Calculated properties

Within HSE06-D3(BJ)//r²SCAN+rVV10, the reaction O-H* + O-InCl2* → (O)2InCl* + HCl (later ligand exchange; following O-H* + InCl3 → O-InCl2* + HCl; the grafted In is bonded to one O and one OH of the surface) on non-crystalline SiO₂ bearing 4.1 surface OH groups per nm² (1.45 nm² cell) (remark: one patch of a glass that a learned potential made; the saddle may be that of another motion) is found to have a calculated gap of the thin slab with its surface states (at the transition state) of 6.05 eV. Within DD-PBE0 on HSE06 geometries, the hydrogen-zirconium pair (Hᵢ–Zr_La) in hexagonal La₂O₃ (charge +1, spin 1/2, about C1 symmetry, nucleus: Zr with 5 O at 2.05 to 2.22 Å and 1 H at 2.42 Å, part of the defect, 2.42 Å from the atom with the most spin) (remark: this charge is never the stable one) is found to have a net spin on the atom (in its Voronoi cell) of 0.284 electrons. Within PBEsol ΔSCF on r²SCAN+rVV10 geometries, a C atom (in C2H5O; bonded to 3 H and C) of reacted EtOH (split into C2H5O (on Y) and H (on O)) on hydroxylated bixbyite Y2O3(111), with 3.1 bridging OH per nm² (coverage 0.52 per nm²) (remark: not checked against measurements; other products may be lower) is found to have a core-level C 1s binding-energy shift (relative to C bonded to 3 H and C in gaseous EtOH) of -1.73 eV. Within r²SCAN+rVV10, wurtzite GaN with Li on 8.33% of the cation sites and Si on 16.7% of the cation sites (stress-free, one quasi-random Ga36Si8Li4N48 cell, uniform polarization reversal through the layered hexagonal structure) is found to have a mean travel of the anions relative to the cations of 1.265 Å and an effective charge of an anion over its travel of -2.99 e.